Computed values

crystal & symmetry & system & functional & remark & result \\
\hline
CuSbSe & P2$_1$3 & manganese incorporated on the copper sublattice, x_Mn = 12.5% & HSE & - & net spin magnetic moment per cell 2.642 Bohr magnetons; highest spin magnetic moment among all atomic sites 3.518 Bohr magnetons \\
SiSSe & Cmmm & arsenic incorporated on the selenium sublattice, substitution level 1/16 & r2SCAN+D4 & - & net spin magnetic moment per cell 1 Bohr magnetons; highest spin magnetic moment among all atomic sites 0.405 Bohr magnetons \\
AlGa$_7$Te$_3$Se$_5$ & P3m1 & bromine incorporated on the selenium sublattice (site 2 of 5), substitution level 1/15 & r2SCAN+D3(BJ) & doubtful & net spin magnetic moment per cell 0.250 Bohr magnetons; highest spin magnetic moment among all atomic sites 0.022 Bohr magnetons \\
Al8N7P & Cm & neutral N vacancy (site 6 of 7), 32-atom cell & r²SCAN & - & net spin magnetic moment per cell 1 Bohr magnetons; highest spin magnetic moment among all atomic sites 0.062 Bohr magnetons \\
monoclinic tungsten trioxide & P2$_1$/c & magnesium incorporated on the tungsten sublattice (site 1 of 2), substitution level 1/8 & vdW-DF2 & doubtful: the moment doesn't fit the electron count, so bands are partly filled on this k-mesh & net spin magnetic moment per cell 3.333 Bohr magnetons; highest spin magnetic moment among all atomic sites 0.614 Bohr magnetons \\
AgAlO$_2$ (silver aluminate) & P6$_3$/mmc & platinum incorporated on the aluminum sublattice, x_Pt = 12.5% & r²SCAN & doubtful & net spin magnetic moment per cell 0.188 Bohr magnetons; highest spin magnetic moment among all atomic sites 0.086 Bohr magnetons \\
ilmenite-type magnesium metasilicate & - & carbon incorporated on the oxygen sublattice, substitution level 1/42 & r2SCAN+D4 & doubtful: the cell isn't fully relaxed & net spin magnetic moment per cell 2 Bohr magnetons; highest spin magnetic moment among all atomic sites 0.975 Bohr magnetons \\
Cs$_3$TeO$_3$F$_3$ & R3 & chlorine incorporated on the oxygen sublattice, substitution level 1/9 & GGA-PBEsol & - & net spin magnetic moment per cell 1 Bohr magnetons; highest spin magnetic moment among all atomic sites 0.155 Bohr magnetons \\
inverse Heusler AlCoMn$_2$ & F-43m & hafnium incorporated on the aluminum sublattice, substitution level 1/8 & r²SCAN & - & net spin magnetic moment per cell 65 Bohr magnetons; highest spin magnetic moment among all atomic sites 3.700 Bohr magnetons \\
MoW$_3$Se$_3$Te$_5$ & P3m1 & vanadium incorporated on the tungsten sublattice (next to 6 Se), substitution level 1/9 & r2SCAN+rVV10 & doubtful & net spin magnetic moment per cell 0.241 Bohr magnetons; highest spin magnetic moment among all atomic sites 0.410 Bohr magnetons \\
KMnCl$_3$ (potassium manganese chloride) & I4/mcm & bromine incorporated on the chlorine sublattice (2-fold site), substitution level 1/24 & LDA+U & - & net spin magnetic moment per cell 0.000 Bohr magnetons; highest spin magnetic moment among all atomic sites 4.565 Bohr magnetons \\
LiH$_2$SeI & Pmma & neutral lithium self-interstitial, 40-site supercell & r²SCAN & - & net spin magnetic moment per cell 1 Bohr magnetons; highest spin magnetic moment among all atomic sites 0.065 Bohr magnetons \\
SnSi$_3$ & P-4m2 & neutral vacant silicon site (site 3 of 5), 24-site supercell & HSE12 & doubtful & net spin magnetic moment per cell 0.000 Bohr magnetons \\
CoBaP$_2$O$_7$ & P-1 & nitrogen incorporated on the oxygen sublattice (site 2 of 7), x_N = 7.14% & GGA-PBEsol & doubtful: the moment doesn't fit the electron count, so bands are partly filled on this k-mesh & net spin magnetic moment per cell 6.5 Bohr magnetons; highest spin magnetic moment among all atomic sites 2.591 Bohr magnetons \\
wolframite-type magnesium tungstate & P2/c & silver incorporated on the magnesium sublattice, substitution level 1/4 & GGA-PBEsol & doubtful: the moment doesn't fit the electron count, so bands are partly filled on this k-mesh & net spin magnetic moment per cell 0.767 Bohr magnetons; highest spin magnetic moment among all atomic sites 0.339 Bohr magnetons \\
Ba$_2$TiO$_4$ (barium orthotitanate) & P2$_1$/c & antimony incorporated on the titanium sublattice, substitution level 1/4 & BEEF-vdW & - & net spin magnetic moment per cell 0.999 Bohr magnetons; highest spin magnetic moment among all atomic sites 0.175 Bohr magnetons \\
ZnMg$_7$O$_8$ & Pmmm & phosphorus incorporated on the oxygen sublattice (site 1 of 4), substitution level 1/16 & WC & doubtful & net spin magnetic moment per cell 0.500 Bohr magnetons; highest spin magnetic moment among all atomic sites 0.254 Bohr magnetons \\
TaFeSr$_2$O$_6$ & Fm-3m & neutral hydrogen interstitial, 30-site supercell & MS0 & not the ground state & net spin magnetic moment per cell 14 Bohr magnetons; highest spin magnetic moment among all atomic sites 4.155 Bohr magnetons \\
CaCsHF$_2$ & P4/mmm & strontium incorporated on the cesium sublattice, substitution level 1/8 & r²SCAN & doubtful: the moment doesn't fit the electron count, so bands are partly filled on this k-mesh & net spin magnetic moment per cell 0.556 Bohr magnetons; highest spin magnetic moment among all atomic sites 0.025 Bohr magnetons \\
CdTlRbSe$_2$ & C2/m & arsenic incorporated on the selenium sublattice (3-fold site), substitution level 1/12 & r2SCAN+D4 & - & net spin magnetic moment per cell 1 Bohr magnetons; highest spin magnetic moment among all atomic sites 0.362 Bohr magnetons \\
MnBi$_2$ZnO$_6$ & R3 & cadmium incorporated on the zinc sublattice, substitution level 1/4 & r2SCAN+rVV10 & - & net spin magnetic moment per cell 12 Bohr magnetons; highest spin magnetic moment among all atomic sites 2.608 Bohr magnetons \\
W$_2$CuYO$_8$ & P2/c & titanium incorporated on the yttrium sublattice, substitution level 1/4 & GGA-PBEsol & - & net spin magnetic moment per cell 1 Bohr magnetons; highest spin magnetic moment among all atomic sites 0.509 Bohr magnetons \\
chalcopyrite copper gallium diselenide & - & nickel incorporated on the gallium sublattice, substitution level 1/10 & r2SCAN+rVV10 & doubtful: the moment doesn't fit the electron count, so bands are partly filled on this k-mesh & net spin magnetic moment per cell 2.87 Bohr magnetons; highest spin magnetic moment among all atomic sites 1.296 Bohr magnetons \\
WHfBaN$_4$ & P2$_1$/m & selenium incorporated on the nitrogen sublattice (site 1 of 3), substitution level 1/16 & GGA-PBEsol & - & net spin magnetic moment per cell 1 Bohr magnetons; highest spin magnetic moment among all atomic sites 0.342 Bohr magnetons \\
Ga$_2$S$_3$ (gallium(III) sulfide) & Cm & zinc incorporated on the gallium sublattice (site 4 of 4), substitution level 1/12 & r²SCAN & doubtful & net spin magnetic moment per cell 0.333 Bohr magnetons; highest spin magnetic moment among all atomic sites 0.054 Bohr magnetons \\
CdBiS2Cl & C2/m & neutral Bi vacancy, 30-atom cell & DFT-LDA & doubtful: the moment doesn't fit the electron count, so bands are partly filled on this k-mesh & net spin magnetic moment per cell 2.839 Bohr magnetons; highest spin magnetic moment among all atomic sites 0.876 Bohr magnetons \\
FeSc$_2$S$_4$ & I4$_1$/amd & aluminum incorporated on the iron sublattice, substitution level 1/4 & HSE & - & net spin magnetic moment per cell 11.92 Bohr magnetons; highest spin magnetic moment among all atomic sites 3.492 Bohr magnetons \\
SrO$_2$ (strontium peroxide) & Cmcm & lutetium incorporated on the strontium sublattice, substitution level 1/12 & vdW-DF & - & net spin magnetic moment per cell 1 Bohr magnetons; highest spin magnetic moment among all atomic sites 0.468 Bohr magnetons \\
palmierite-type Nb$_2$Ba$_3$O$_8$ & R-3m & sodium incorporated on the niobium sublattice, substitution level 1/4 & BEEF-vdW & - & net spin magnetic moment per cell 4 Bohr magnetons; highest spin magnetic moment among all atomic sites 0.828 Bohr magnetons \\
Eu2Hf2O7 & Fd-3m & neutral Eu vacancy, 44-atom cell & HSEsol & - & net spin magnetic moment per cell 39 Bohr magnetons; highest spin magnetic moment among all atomic sites 5.972 Bohr magnetons \\
Al$_2$In$_2$NP$_3$ & P3m1 & neutral vacant nitrogen site, 32-site supercell & r2SCANh & doubtful & net spin magnetic moment per cell 0.500 Bohr magnetons; highest spin magnetic moment among all atomic sites 0.067 Bohr magnetons \\
monoclinic FeAsO4 & P21/c & Ni substituting for Fe, 1 in 8 & GGA-PBEsol & not the ground state; doubtful: a missing or small moment may come from starting with too little spin, or none & net spin magnetic moment per cell 36 Bohr magnetons \\